Simulation summary

At the harmonic transition-state theory on rev-vdW-DF2 level, the surface step CCH2CH2CCCH2CHC* + O* → CCH2CH2CCCHCHC* + OH* on the (0001) face of ruthenium (remark: this method missed its lab check on barriers) shows a log10 of the site-normalized forward rate constant in s⁻¹ at unit coverages, 200 °C of -2.4, a log10 of the site-normalized forward rate constant in s⁻¹ at unit coverages, 300 °C of 0.3, a log10 of the site-normalized forward rate constant in s⁻¹ at unit coverages, 400 °C of 2.1 and a log10(k_rev/s⁻¹) at 300 °C, per site at unit coverages of 4.2.